Simulation summary

organosilicate glass (SiCOH) with CH3/Si = 1 (Si22C22O33H66 model), one CH4 molecule, at the saddle point for passage through one cell's bottleneck, whose centre lies 1.67 Å from the closest atom of the undistorted glass network, closest approach 2.10 Å between H and H / r2SCAN+rVV10 (remark: the glass is a bond-switching model) / rigid-host harmonic frequency ω of guest mode 13 (in descending order of frequency): 160 cm⁻¹ / rigid-host harmonic frequency ω of guest mode 14 (in descending order of frequency): 120 cm⁻¹
C dangling bond (backed by three Si) with added F near the interface of nitrided SiO2 on the polar faces of 4H-SiC, 1.0 Å into the 4H-SiC from interface 2, the C face, (000-1), of 4H-SiC against nitrided SiO2 / HISS (remark: one site in one model; the site was built around H, so may be tight; a lower structure may be missing; not checked against measurements) / F binding energy at fixed charge state q = 0 (free-atom reference, positive = bound): 3.56 eV / F binding energy Eb (vs. free atom, positive = bound, EF at the 4H-SiC VBM): 3.56 eV / F binding energy Eb (free-atom reference, positive if bound, EF at 4H-SiC midgap): 3.56 eV / binding energy with respect to free atomic fluorine for a Fermi level at the 4H-SiC conduction-band edge (positive means favourable): 2.02 eV